{"compound": "pre-reactive complex for the oxidative addition reaction RhH(PF3)3 + HI → RhH2I(PF3)3 in the gas phase", "system": "multiplicity = 1", "method": "ωB97X-D3(BJ)", "entropy with respect to the infinitely separated reactants (298 K, 1 bar) [J/(mol K)]": -136.4, "Hirshfeld group charge Q of the atoms originating from the first reactant [e]": -0.18}
{"compound": "reactant complex of the gas-phase oxidative addition Rh(acac) + HF → RhH(acac)F", "system": "triplet; acac: acetylacetonate", "method": "ωB97X-D3(BJ)", "remark": "a ground state's spin is unsure", "entropy with respect to the infinitely separated reactants (298 K, 1 bar) [J/(mol K)]": -123.6}
{"compound": "the reactant complex of the gas-phase ligand exchange AlHF2 + BH3 → AlH2F + BH2F", "system": "singlet", "method": "ωB97X-D3(BJ)", "entropy with respect to the infinitely separated reactants (298 K, 1 bar) [J/(mol K)]": -142.3, "internuclear distance R(Al–B) of the additional bond between the two reactant fragments [Å]": 2.12, "Al-B Mayer bond order (extra bond between the reactants)": 0.41, "internuclear distance R(H–B) of the additional bond between the two reactant fragments [Å]": 1.29, "H-B Mayer bond order (extra bond between the reactants)": 0.51, "Hirshfeld group charge Q of the atoms originating from the first reactant [e]": 0.13}
{"compound": "InCl2I···SiH2ClI product complex formed by gas-phase ligand exchange between InCl3 and SiH2I2", "system": "multiplicity = 1", "method": "ωB97X-D3(BJ)", "entropy with respect to the infinitely separated reactants (298 K, 1 bar) [J/(mol K)]": -155.4, "internuclear distance R(In–I) of the additional bond between the two reactant fragments [Å]": 2.92, "In-I Mayer bond order (extra bond between the reactants)": 0.39, "Hirshfeld group charge Q of the atoms originating from the first reactant [e]": -0.18}
{"compound": "BH2Br···AlH2Br product complex formed by gas-phase ligand exchange between BHBr2 and AlH3", "system": "multiplicity = 1", "method": "ωB97X-D3(BJ)", "entropy with respect to the infinitely separated reactants (298 K, 1 bar) [J/(mol K)]": -136.2, "internuclear distance R(B–Al) of the additional bond between the two reactant fragments [Å]": 2.43, "B-Al Mayer bond order (extra bond between the reactants)": 0.22, "internuclear distance R(B–H) of the additional bond between the two reactant fragments [Å]": 1.27, "B-H Mayer bond order (extra bond between the reactants)": 0.56, "internuclear distance R(Br–Al) of the additional bond between the two reactant fragments [Å]": 2.35}
{"compound": "prereaction complex for gas-phase formation of Al(C2H5)(CH3O)2 and C2H6 from Al(C2H5)2(CH3O) and CH3OH by protonolysis", "system": "multiplicity = 1", "method": "ωB97X-D3(BJ)", "entropy with respect to the infinitely separated reactants (298 K, 1 bar) [J/(mol K)]": -164.8, "Hirshfeld group charge Q of the atoms originating from the first reactant [e]": -0.26}
{"compound": "product-side complex of the gas-phase silylation Sc(N(CH3)2)3 + SiH4 = Sc(N(CH3)2)2(SiH3) + HN(CH3)2", "system": "multiplicity = 1", "method": "ωB97X-D3(BJ)", "entropy with respect to the infinitely separated reactants (298 K, 1 bar) [J/(mol K)]": -120.6, "Hirshfeld group charge Q of the atoms originating from the first reactant [e]": 0.20}
{"compound": "the reactant complex of the gas-phase protolysis BCl3 + (CH3)3CNH2 → BCl2NHC(CH3)3 + HCl", "system": "singlet", "method": "ωB97X-D3(BJ)", "entropy with respect to the infinitely separated reactants (298 K, 1 bar) [J/(mol K)]": -174.0, "Hirshfeld group charge Q of the atoms originating from the first reactant [e]": -0.41}
{"compound": "the reactant complex of the gas-phase abstraction Rh(MeCp)(chd) + CH3 → Rh(cyclo[CH2CHCHCHCHCH])(MeCp) + CH4", "system": "doublet; chd: 1,3-cyclohexadiene", "method": "ωB97X-D3(BJ)", "entropy with respect to the infinitely separated reactants (298 K, 1 bar) [J/(mol K)]": -133.0, "internuclear distance R(Rh–C) of the additional bond between the two reactant fragments [Å]": 2.05, "Rh-C Mayer bond order (extra bond between the reactants)": 0.99, "Hirshfeld group charge Q of the atoms originating from the first reactant [e]": 0.21, "net spin population on the first reactant fragment": 0.95}
{"compound": "pre-reactive complex for gas-phase ligand exchange between MoI4 and SiH2Cl2 to form MoHI3 and SiHCl2I", "system": "S = 1", "method": "ωB97X-D3(BJ)", "entropy with respect to the infinitely separated reactants (298 K, 1 bar) [J/(mol K)]": -136.7, "Hirshfeld group charge Q of the atoms originating from the first reactant [e]": 0.02, "net spin population on the first reactant fragment": 2.00}
{"compound": "product complex of the gas-phase protolysis NbCp(CO)4 + HCl → NbCl(CO)4 + CpH", "system": "multiplicity = 1", "method": "ωB97X-D3(BJ)", "entropy with respect to the infinitely separated reactants (298 K, 1 bar) [J/(mol K)]": -145.9, "Hirshfeld group charge Q of the atoms originating from the first reactant [e]": 0.32}
{"compound": "product complex of the gas-phase protolysis Ru(C2H5)Cp(CO)2 + CH3SH → Ru(C2H5)(CH3S)(CO)2 + CpH", "system": "multiplicity = 1", "method": "ωB97X-D3(BJ)", "entropy with respect to the infinitely separated reactants (298 K, 1 bar) [J/(mol K)]": -175.9, "Hirshfeld group charge Q of the atoms originating from the first reactant [e]": 0.20}
{"compound": "reactant complex of the gas-phase abstraction Pt(acac)2 + O → Pt(CH3C(O)CHC(CH2)O)(acac) + OH", "system": "triplet; acac: acetylacetonate", "method": "ωB97X-D3(BJ)", "entropy with respect to the infinitely separated reactants (298 K, 1 bar) [J/(mol K)]": -96.1, "internuclear distance R(C–O) of the additional bond between the two reactant fragments [Å]": 2.32, "C-O Mayer bond order (extra bond between the reactants)": 0.25, "Hirshfeld group charge Q of the atoms originating from the first reactant [e]": 0.12, "net spin population on the first reactant fragment": 0.26}
{"compound": "reactant complex of the gas-phase abstraction Rh(MeCp)(chd) + F → Rh(cyclo[C(CH2)CHCHCHCH])(chd) + HF", "system": "doublet; chd: 1,3-cyclohexadiene", "method": "ωB97X-D3(BJ)", "entropy with respect to the infinitely separated reactants (298 K, 1 bar) [J/(mol K)]": -126.0, "internuclear distance R(Rh–F) of the additional bond between the two reactant fragments [Å]": 2.12, "Rh-F Mayer bond order (extra bond between the reactants)": 0.52, "Hirshfeld group charge Q of the atoms originating from the first reactant [e]": 0.41, "net spin population on the first reactant fragment": 0.88}
{"compound": "intermediate complex in the ligand exchange TaHI4 + AlH3 → TaH2I3 + AlH2I in the gas phase", "system": "singlet, with both the reactant and the product bonds", "method": "ωB97X-D3(BJ)", "entropy with respect to the infinitely separated reactants (298 K, 1 bar) [J/(mol K)]": -146.1, "internuclear distance R(Ta–Al) of the additional bond between the two reactant fragments [Å]": 3.01, "Ta-Al Mayer bond order (extra bond between the reactants)": 0.30, "Hirshfeld group charge Q of the atoms originating from the first reactant [e]": 0.11}
{"compound": "the reactant complex of the gas-phase ligand exchange SiH2(OCH3)2 + AlH3 → SiH3OCH3 + AlH2(CH3O)", "system": "singlet", "method": "ωB97X-D3(BJ)", "entropy with respect to the infinitely separated reactants (298 K, 1 bar) [J/(mol K)]": -146.6, "Hirshfeld group charge Q of the atoms originating from the first reactant [e]": 0.28}
{"compound": "RuH2Cl2···BH2Cl product complex formed by gas-phase ligand exchange between RuHCl3 and BH3", "system": "multiplicity = 1", "method": "ωB97X-D3(BJ)", "remark": "a ground state's spin is unsure", "entropy with respect to the infinitely separated reactants (298 K, 1 bar) [J/(mol K)]": -138.3}
{"compound": "the product complex of the gas-phase abstraction Pt(MeCp)(CH3)3 + O → Pt(MeCp)(CH2)(CH3)2 + OH", "system": "triplet", "method": "ωB97X-D3(BJ)", "entropy with respect to the infinitely separated reactants (298 K, 1 bar) [J/(mol K)]": -107.8, "Hirshfeld group charge Q of the atoms originating from the first reactant [e]": 0.20, "net spin population on the first reactant fragment": 1.02}
{"compound": "pre-reactive complex for the oxidative addition reaction IrCl3 + H2O → IrH(OH)Cl3 in the gas phase", "system": "S = 1", "method": "ωB97X-D3(BJ)", "entropy with respect to the infinitely separated reactants (298 K, 1 bar) [J/(mol K)]": -143.4, "Hirshfeld group charge Q of the atoms originating from the first reactant [e]": -0.28, "net spin population on the first reactant fragment": 1.96}
{"compound": "reactant complex of the gas-phase reaction Hf(CH3O)(MeCp)2(CH3) + cyclo[OSiH2OSiH2OSiH2] → Hf(OSiH2OSiH2OSiH2OCH3)(MeCp)2(CH3)", "system": "singlet; second reactant: a molecular model of a siloxane ring of three Si; surface modeled: silica", "method": "ωB97X-D3(BJ)", "entropy with respect to the infinitely separated reactants (298 K, 1 bar) [J/(mol K)]": -220.9, "Hirshfeld group charge Q of the atoms originating from the first reactant [e]": 0.22}
{"compound": "reactant complex of the gas-phase abstraction Rh(Me-amd)(CO)2 + CH3 → Rh(CH3NC(CH2)NCH3)(CO)2 + CH4", "system": "doublet; Me-amd: N,N'-dimethylacetamidinate", "method": "ωB97X-D3(BJ)", "entropy with respect to the infinitely separated reactants (298 K, 1 bar) [J/(mol K)]": -101.1, "Hirshfeld group charge Q of the atoms originating from the first reactant [e]": 0.00, "net spin population on the first reactant fragment": 0.04}
{"compound": "reactant complex of the gas-phase abstraction MoH2(EtCp)2 + OH → MoH2(cyclo[C(CH2CH2)CHCHCHCH])(EtCp) + H2O", "system": "2S+1 = 2", "method": "ωB97X-D3(BJ)", "entropy with respect to the infinitely separated reactants (298 K, 1 bar) [J/(mol K)]": -136.6, "internuclear distance R(Mo–O) of the additional bond between the two reactant fragments [Å]": 2.01, "Mo-O Mayer bond order (extra bond between the reactants)": 0.92, "Hirshfeld group charge Q of the atoms originating from the first reactant [e]": 0.25, "net spin population on the first reactant fragment": 1.00}
{"compound": "reactant complex of the gas-phase ligand exchange Ni(tmeda)Cl2 + Al(CH3)3 → Ni(tmeda)(CH3)Cl + Al(CH3)2Cl", "system": "triplet; tmeda: tetramethylethylenediamine", "method": "ωB97X-D3(BJ) (ωB97X-V for some structures)", "entropy with respect to the infinitely separated reactants (298 K, 1 bar) [J/(mol K)]": -174.7}
{"compound": "pre-reactive complex for the oxidative addition reaction Pt(CH3)2(CO) + N2H4 → Pt(CH3)2(NH2)2(CO) in the gas phase", "system": "multiplicity = 1", "method": "ωB97X-D3(BJ)", "entropy with respect to the infinitely separated reactants (298 K, 1 bar) [J/(mol K)]": -165.5, "Hirshfeld group charge Q of the atoms originating from the first reactant [e]": -0.22}
{"compound": "pre-reaction complex of the gas-phase silylation AlCl3 + Si2Cl6 → Al(SiCl3)Cl2 + SiCl4", "system": "multiplicity = 1", "method": "ωB97X-D3(BJ)", "entropy with respect to the infinitely separated reactants (298 K, 1 bar) [J/(mol K)]": -157.5, "internuclear distance R(Al–Cl) of the additional bond between the two reactant fragments [Å]": 2.44, "Al-Cl Mayer bond order (extra bond between the reactants)": 0.44, "Hirshfeld group charge Q of the atoms originating from the first reactant [e]": -0.24}
{"compound": "intermediate complex in the ligand exchange NbBr5 + BCl3 → NbBr4Cl + BBrCl2 in the gas phase", "system": "singlet, with both the reactant and the product bonds", "method": "ωB97X-D3(BJ)", "entropy with respect to the infinitely separated reactants (298 K, 1 bar) [J/(mol K)]": -161.7, "Hirshfeld group charge Q of the atoms originating from the first reactant [e]": 0.19}
{"compound": "the reactant complex of the gas-phase oxidative addition Rh(EtCp) + PH3 → RhH(EtCp)(PH2)", "system": "triplet", "method": "ωB97X-D3(BJ)", "entropy with respect to the infinitely separated reactants (298 K, 1 bar) [J/(mol K)]": -149.8, "Hirshfeld group charge Q of the atoms originating from the first reactant [e]": -0.07, "net spin population on the first reactant fragment": 1.89}
{"compound": "reactant complex of the gas-phase insertion TaH3Cp2 + SiH2 → TaH2(SiH3)Cp2", "system": "multiplicity = 1", "method": "ωB97X-D3(BJ)", "entropy with respect to the infinitely separated reactants (298 K, 1 bar) [J/(mol K)]": -152.3, "Hirshfeld group charge Q of the atoms originating from the first reactant [e]": 0.34}
{"compound": "complex of Sb(N(CH3)2)2Cl with HN(CH3)2 formed in the gas-phase protolysis of Sb(N(CH3)2)3 by HCl", "system": "multiplicity = 1", "method": "ωB97X-D3(BJ)", "entropy with respect to the infinitely separated reactants (298 K, 1 bar) [J/(mol K)]": -127.9, "Hirshfeld group charge Q of the atoms originating from the first reactant [e]": 0.12}
{"compound": "prereaction complex for gas-phase formation of Ti(OH)4 and HBr from Ti(OH)3Br and H2O by protonolysis", "system": "multiplicity = 1", "method": "ωB97X-D3(BJ)", "entropy with respect to the infinitely separated reactants (298 K, 1 bar) [J/(mol K)]": -142.5, "Hirshfeld group charge Q of the atoms originating from the first reactant [e]": -0.15}
{"compound": "the product complex of the gas-phase ligand exchange Hf(N(CH3)2)4 + Al(CH3)2Cl → Hf(N(CH3)2)3Cl + Al(N(CH3)2)(CH3)2", "system": "singlet", "method": "ωB97X-D3(BJ)", "entropy with respect to the infinitely separated reactants (298 K, 1 bar) [J/(mol K)]": -247.1, "internuclear distance R(N–Al) of the additional bond between the two reactant fragments [Å]": 1.94, "N-Al Mayer bond order (extra bond between the reactants)": 0.55, "Hirshfeld group charge Q of the atoms originating from the first reactant [e]": 0.29}
{"compound": "MoO(C2H5)F3···Al(C2H5)2F product complex formed by gas-phase ligand exchange between MoOF4 and Al(C2H5)3", "system": "multiplicity = 1", "method": "ωB97X-D3(BJ)", "entropy with respect to the infinitely separated reactants (298 K, 1 bar) [J/(mol K)]": -186.5, "internuclear distance R(F–Al) of the additional bond between the two reactant fragments [Å]": 1.84, "F-Al Mayer bond order (extra bond between the reactants)": 0.52, "Hirshfeld group charge Q of the atoms originating from the first reactant [e]": -0.11}